Calculated properties

SrAl2HfO6 (#155) was studied in GGA-PBEsol, where its volume per atom equals 10.1 Å3/atom.

Within r2SCAN meta-GGA, ordered Sc0.5Al0.5N (#156) is found to have a calculated minimum direct band gap of 3.328 eV.